reaction SiH2I2* → SiH2I* + I* on Si-terminated C54-TiSi2(111) precovered with 3.9 (Cp) per nm², surface cell area 1.82 nm²
functional: r2SCAN+rVV10//rev-vdW-DF2
remark: the same calculation in rev-vdW-DF2 missed its lab check on clean surfaces' barriers; the surface itself rearranges; the layer has a lower arrangement that the search missed; the barrier may be far too high, as the top wasn't joined to the reactant; no saddle, as the path falls straight to the products
proposed-path peak energy vs. separately adsorbed products: 0.63 eV